Computed values

iron aluminum germanide (FeAlGe) in P4/nmm, #129, (001) surface, film 5.5 angstroms in thickness | mTASK | DOS near E_F (about ±0.2 eV): 0.657 states/eV per atom
Mg2Pd in I4/mcm, (101) surface, 6.3 Å film | DFT-HSE06 (remark: doubtful) | DOS near E_F (about ±0.2 eV): 0.326 states/eV per atom
Au3Sb2 in Pbam, (010) surface, 8.4 Å film | DFT-HSE06 | DOS near E_F (about ±0.2 eV): 0.330 states/eV per atom
Mg4PdAu2 intermetallic in R-3m, #166, (0001) surface, film 7.3 angstroms in thickness | DFT-r2SCAN (remark: doubtful) | DOS near E_F (about ±0.2 eV): 0.393 states/eV per atom
cerium titanium germanide (CeTiGe) in P4/nmm, #129 | DFT (LDA) | DOS near E_F (about ±0.2 eV): 2.585 states/eV per atom | largest atomic spin magnetic moment: 0.000 μB
gold indium tin antimonide (Au4InSnSb2) in I4/mmm, #139, (100) surface, film 11.3 angstroms in thickness | MS-B86bl (remark: doubtful) | DOS near E_F (about ±0.2 eV): 0.437 states/eV per atom
VRh, (001) film, about 13 Å thick (on the ordered crystal's own axes) | DFT-PBEsol | DOS near E_F (about ±0.2 eV): 0.986 states/eV per atom
InGa4Bi intermetallic, slab cut parallel to the (11-20) plane, roughly 7 angstroms thick | DFT (LDA) (remark: doubtful) | DOS near E_F (about ±0.2 eV): 0.410 states/eV per atom
palladium nickel phosphide (PdNiP), slab cut parallel to the (100) plane, ~14 Å thick, indexed on the ordered crystal's axes | DFT-HSE06 | DOS near E_F (about ±0.2 eV): 0.296 states/eV per atom
ThCr2Si2-type TbFe2Ge2 in I4/mmm | r2SCAN+SOC | DOS near E_F (about ±0.2 eV): 0.729 states/eV per atom | largest atomic spin magnetic moment: 5.864 μB | largest single-atom μ_orb (magnitude): 0.414 μB
Zr3Au3Cu2 in P-62m, (10-10) surface, 17.8 Å film | DFT-HSE06 | DOS near E_F (about ±0.2 eV): 0.686 states/eV per atom
Y3Pd2 in P4/mbm | DFT-r2SCAN | DOS near E_F (about ±0.2 eV): 0.807 states/eV per atom
Sr2Pd2Ga intermetallic in Immm, #71 | DFT-HSE06 | DOS near E_F (about ±0.2 eV): 0.385 states/eV per atom
Sc6Te3SeS2(010) slab in C2/m, #12, film 17.4 angstroms in thickness | r2SCAN+SOC | DOS near E_F (about ±0.2 eV): 0.618 states/eV per atom
Ti5Ru4Rh intermetallic in P4/mmm, #123, (110) surface, film 8.6 angstroms in thickness | HSE12 | DOS near E_F (about ±0.2 eV): 0.454 states/eV per atom
strontium platinum arsenide (SrPtAs) in I41md, #109 | DFT (LDA) | DOS near E_F (about ±0.2 eV): 0.397 states/eV per atom
Sr2AuAl in R3m | r2SCAN+SOC | DOS near E_F (about ±0.2 eV): 0.769 states/eV per atom
CaMgBi in I4/mmm, (100) surface, 6.8 Å film | r2SCAN+SOC (remark: doubtful) | DOS near E_F (about ±0.2 eV): 0.437 states/eV per atom
scandium iridium silicide (Sc4Ir2Si) in R-3m, #166, (10-11) surface, film 15.4 angstroms in thickness | v2-sregTM | DOS near E_F (about ±0.2 eV): 0.643 states/eV per atom
niobium sulfide (NbS2) in P-6m2, #187, atomically thin sheet, 4-layer | HSE06+D3(BJ) | DOS near E_F (about ±0.2 eV): 0.748 states/eV per atom
ScPdIn2 in C2/m, (110) surface, 4.5 Å film | r2SCAN+D3(BJ) (remark: doubtful) | DOS near E_F (about ±0.2 eV): 0.660 states/eV per atom
Ba6PN2(010) slab in C2/m, #12, film 8.2 angstroms in thickness | DFT-r2SCAN | DOS near E_F (about ±0.2 eV): 0.367 states/eV per atom
Mg4RhAu2Ag intermetallic in R-3m, #166, (11-20) surface, film 11.3 angstroms in thickness | DFT-PBEsol | DOS near E_F (about ±0.2 eV): 0.382 states/eV per atom
MgSnP, (10-11) film, about 8 Å thick (on the ordered crystal's own axes), with Si for the outermost Sn | DFT (LDA) | DOS near E_F (about ±0.2 eV): 0.489 states/eV per atom